Simulation summary

amorphous HfO2 with 6.7 OH per 100 Å² of surface, reaction Hf(NMe2)4 → HfC8H24N4(H)* (in which the surface's O-H bond parts, with what it took from the surface in brackets; Hf(NMe2)4 = tetrakis(dimethylamido)hafnium) at a full inhibitor layer of ethanol (bound by EtOH + OH* → C2H5O* + H2O; 5.9 per nm²), 1.19 nm² of surface per supercell; r2SCAN+rVV10 (remark: not checked against measurements; a product has no bond to the surface, and might desorb; one patch of a glass that a learned potential made); reaction energy (from the separated reactants to the adsorbed products): 0.84 eV
(CH3)3CNH2(ads) → CH3C(CH2)(CH3)NH2(ads) + H(ads) on the Rh(111) surface; r2SCAN+rVV10//rev-vdW-DF2 (remark: not checked against measurements; the slab's lower magnetic state isn't used); reaction energy (each species adsorbed separately): -0.12 eV
*Mo(NH2)F3 + *H → *Mo(NH2)F2 + *HF over Mo/N-terminated β-phase Mo2N(001); rev-vdW-DF2 (remark: this method puts whole depositions too far uphill); reaction energy (each species adsorbed separately): 1.79 eV
reaction TiCpCl* → Ti(Cp)* + Cl* on N/Ti-terminated TiN(100); RPBE//rev-vdW-DF2 (remark: this method puts whole depositions too far uphill); reaction energy (each species adsorbed separately): 0.75 eV
clean (110) facet of Mo, reaction MoO2(acac)2 → C10H13MoO6* + H* (by C-H scission; MoO2(acac)2 = bis(acetylacetonato)dioxomolybdenum) at a full inhibitor layer of acetylacetone (enol) (bound by Hacac → C5H7O2* + ½ H2; 3.3 per nm²), 1.54 nm² of surface per supercell; rev-vdW-DF2//r2SCAN+rVV10 (remark: not checked against measurements; a product has no bond to the surface, and might desorb); reaction energy (from the separated reactants to the adsorbed products): -0.29 eV
Cu(100) whose terrace holds 3.9 F atoms per nm², etch step *CuF + *F → CuF2(g) (the Cu is an adatom, and takes F from the terrace), periodic surface cell, 1.01 nm² in area; r2SCAN+rVV10 (remark: not checked against measurements; the open-shell product is less sure); reaction energy (to the separated products): 3.24 eV; desorption energy of the gaseous product: 3.42 eV
loss of a C atom from CNH2* to the Si-terminated NiSi2(111) surface, leaving NH2* + C*; rev-vdW-DF2 (remark: not checked against measurements); reaction energy (each species adsorbed separately): -0.07 eV
dissociation of adsorbed SiI2 into SiI* and I* on Si-terminated t-MoSi2(112) (tetragonal); optB88-vdW//rev-vdW-DF2 (remark: not checked against measurements; a pose with a barely broken bond is lower; the surface itself rearranges); reaction energy (each species adsorbed separately): -0.26 eV